Calculated properties

We ran TASK on a cubic AtFr(110) slab [Pm-3m] (slab thickness = 16.5 Å) (remark: doubtful: the result may have an error that comes from the set-up or the analysis) and found that its theoretical band gap is 4.76 eV.
We ran r2SCAN+rVV10 on the (110) surface of full-Heusler HfNi2Sn [Fm-3m] (8.8 Å film) and found that its near-Fermi-level density of states (DOS, window half-width ≈ 0.2 eV) is 0.673 states/eV per atom.
When a V_Au⁰ center (next to 1 Au, 1 In and 6 Sn) in trigonal AuCuInSn3 [P3m1] (36-atom simulation cell) is calculated with r2SCAN meta-GGA, the average outward displacement of the defect's nearest neighbors is -0.213 Å and the maximum atomic displacement in the host lattice is 0.362 Å.
We ran GGA-PBEsol on a slab model of the (100) surface of In2O5Sr2 (film thickness ~14 Å, plane indexed on the ordered lattice, Ba replacing the outermost Sr atoms) and found that its nearest-neighbor distance averaged over all atoms is 2.220 Å, its thickness between the outermost atoms is 12.72 Å and its separation between a replacement atom and the closest atom in the rest of the thin film is 2.558 Å.
We ran HSE06 hybrid DFT on an orthorhombic GeHgSe(110) slab [Pmn21] (slab thickness = 6.6 Å) and found that its ionization potential is 4.76 eV.
When a Hf_i⁰ center in monoclinic HfRaS3 [Pm] (30-atom simulation cell) is calculated with TASK (remark: doubtful: the moment doesn't fit the electron count, so bands are partly filled on this k-mesh), the total spin moment per cell is 1.194 μ_B and the largest single-site spin moment (m_max) is 0.707 μ_B.
We ran r2SCAN+SOC on a hexagonal NSc2Sn(11-20) slab [P63/mmc] (slab thickness = 8.2 Å) and found that its surface energy per unit area is 1.51 J m-2.
We ran DFT-LDA on orthorhombic AsAuS [Pca21] (remark: doubtful: it includes the strain energy of another functional's geometry) and found that its ΔEf is -0.03 eV per atom.
When Cu3AsS4 [P-43m] is calculated with optB86b-vdW, the near-Fermi-level density of states (DOS, window half-width ≈ 0.4 eV) is 0.375 states/eV per atom.
We ran PET-OMAD-S+D3(BJ) (machine-learned potential) on a sheet of In2Ga2Se3Te [Pm] (2 layers) and found that its cleavage energy is 0.53 J m-2.
We ran GGA-PBEsol on orthorhombic AlTi3Zn [Cmcm] and found that its θD from the mean sound velocity is 435.2 K.
We ran HSE06 hybrid DFT on a Ta_Sc center (next to 1 Pd, 4 Rh and 3 Zn) in rhombohedral PdRh2Sc4Zn [R-3m] (substitution level 1/16) and found that its substitution energy is 1.40 eV.